First-principles data

We ran r²SCAN on interstitial H near the interface of amorphous Al2O3 on β-Ga2O3(-201) (5.3 Å into the amorphous Al2O3 from interface 1, bonded to 1 O at charge +1, bonded to 2 Al at charge -1) (remark: one site in one model; one charge is only metastable; the same calculation in HSE06 missed its lab check) and found that its ε(+1/0) above the β-Ga2O3 valence band maximum is 5.51 eV and its ε(+1/-1) above the β-Ga2O3 valence band maximum is 3.59 eV.